First-principles data

Crystal  Symmetry  System  Theory  Remark  Result
GaMg<sub>11</sub>S<sub>4</sub>Se<sub>8</sub>  P1, No. 1  (100) face  DFT-r2SCAN  -  γ<sub>surf</sub> 0.53 J m⁻²
lutetium aluminum telluride LuAl<sub>3</sub>Te<sub>6</sub>  P-31c, No. 163  (21-31) face  r2SCAN+rVV10  -  γ<sub>surf</sub> 0.39 J m⁻²
strontium iridium phosphide SrIr<sub>2</sub>P<sub>2</sub>  P3<sub>2</sub>21, No. 154  (20-21) face  DFT-r2SCAN  may be polar  γ<sub>surf</sub> 1.27 J m⁻²
Y6MoSb2  P-62m  -  DFT-r2SCAN  -  crystallographic density D<sub>x</sub> 5.72 g/cc; decomposition energy ΔE<sub>d</sub> (compound minus competing phases) 32 meV per atom; atomization energy per atom 4.55 eV/atom; electronic density of states at the Fermi level N(E<sub>F</sub>) 0.50 per eV per atom